Simulation summary

We ran r²SCAN on Al3CrY3Ge2 (P-62m, No. 189) and found that its average Bader charge of Y is 1.55 e, its average Bader charge of Cr is -0.89 e, its average Bader charge of Al is 0.24 e and its average Bader charge of Ge is -2.24 e.
When Ag2CuPd3 (Cmmm, No. 65) is calculated with r²SCAN, the free-carrier plasma energy without interband screening is 6.52 eV, the smallest principal Drude plasma energy ħω_p is 6.20 eV, the LSPR quality factor −ε′/ε″ (λ = 633 nm) is 0.55, the solar absorptance of an opaque sample is 34 %, the visible light transmittance of a 10 nm film is 32 % and the width of the hyperbolic region is 0.00 eV.